DFT (LDA) predicts that the (010) surface of K2AuAgO4 (Amm2) (8.6 Å film) has a VBM depth below vacuum of 3.94 eV.